First-principles data

When Cu on In's site with added H near the interface of amorphous HfO2 on amorphous In2O3 (3.2 Å into the amorphous In2O3 from interface 1) is calculated with TASK (remark: one site in one model; the glass itself may hold the carrier; includes a wider rearrangement of the stack; involves a charge at which the stack's own anions bond to each other; its depth differs with its charge; not checked against measurements), the transition level above valence band of amorphous In2O3 (+4/+3) is 0.01 eV, the transition level above valence band of amorphous In2O3 (+3/+1) is 0.49 eV and the transition level above valence band of amorphous In2O3 (+3/0) is 0.67 eV.